Crystal, Symmetry, experimental value, Method, Result
KAlZr2O6, No. 38, -, r2SCAN, conduction-band effective mass 0.63 m0
Ni, Fm-3m, "shear modulus = 75 GPa (fcc), Young's modulus = 214 GPa (fcc), C11 = 247 GPa (fcc, 300 K)", PBE, density of states N(E) averaged over approximately EF ± 0.2 eV 1.696 states/eV per atom; ⟨vF⟩ 2.758 10⁵ m/s; spin polarisation near the Fermi level -79.49 %; VRH shear modulus G 93.86 GPa; E_Hill 243.0 GPa; elastic stiffness coefficient c11 274.3 GPa
ilmenite-type MnSnO3, R-3, -, PBE, net spin moment 0.0 μB/atom
Mo3ReS8, No. 44, -, r²SCAN+D3(BJ), calculated bandgap energy 0.0 eV